CdSn3 in I4/mmm (in the InSn3 lattice) was studied in DFT-r2SCAN (remark: doubtful), where its density of states within about 0.2 eV of the Fermi level equals 0.499 states/eV per atom and its mean Fermi velocity equals 10.35 10⁵ m/s.

KLiMgTe2 in P3m1 was studied in LDA+U, where its hole mass (harmonic mean over directions) equals 0.574 m_e, its shear modulus (Hill average) equals 15.12 GPa, its Young's modulus (Hill average) equals 38.10 GPa, its elastic constant C11 equals 50.26 GPa and its elastic constant C12 equals 19.71 GPa.

Within DFT-HSE06, SrPdNi in Imma is found to have an energy of formation of -0.33 eV/atom.

Within PBEsol+SOC, MgLa3N in Pm-3m (in the MgY3N lattice) is found to have a theoretical band gap of 0.00 eV.